In2SbP [I-42d], temperature: 300, bands: hse06, carriers: electrons, doping: 19
functional: strained cells' stresses (r²SCAN)
longitudinal modulus, as AMSET was given it: 92 GPa

Y3Ni6Ga2 [Im-3m]
functional: r2SCAN meta-GGA
density: 7.27 g/cm³
energy above competing phases: -12 meV/atom
cohesive energy: 4.69 eV/atom
states at Fermi level: 0.64 per eV per atom